DFT (r2SCAN) run on TiMo2TaSi4 (titanium molybdenum tantalum silicide) [Pmm2], tungsten at the molybdenum position (W_Mo) (next to 2 Mo, 6 Si and 4 Ta), 1 of 8 replaced finished: energy of substitution = 0.4 eV
hybrid DFT (HSE06) run on MnGaGe (manganese gallium germanide) [P4/nmm], indium at the gallium position (In_Ga), 1 of 8 replaced finished: energy of substitution = 0.3 eV
hybrid DFT (HSE06) run on MgSc2CSn [P2/m], zinc at the magnesium position (Zn_Mg), 1 of 6 replaced finished: energy of substitution = 0.6 eV
hybrid DFT (HSE06) run on Pd2F5 (palladium fluoride) [P-1], sulfur at the fluorine position (S_F) (site 2 of 3), 1 of 20 replaced (remark: doubtful: it includes the strain energy of another functional's geometry) finished: energy of substitution = 1.7 eV
MACE-MPA-0 (machine-learned potential) run on LiNbO3-type ZnTiO3 [R3c], Pb substituting for Zn, 1 in 8 finished: energy of substitution = 1.7 eV
MACE-MPA-0 (machine-learned potential) run on MgZn3Si2O8 [Imm2], lithium at the magnesium position (Li_Mg), 1 of 4 replaced finished: energy of substitution = 1.2 eV
r2SCAN+D3(BJ) run on wurtzite magnesium telluride, hafnium at the magnesium position (Hf_Mg), 1 of 18 replaced finished: energy of substitution = 3.0 eV
r2SCAN+SOC run on Sr-Sc-Pd-Al compound SrScPd2Al [I-4m2], lead at the aluminum position (Pb_Al), 1 of 5 replaced (remark: doubtful: it includes the strain energy of another functional's geometry) finished: energy of substitution = 0.3 eV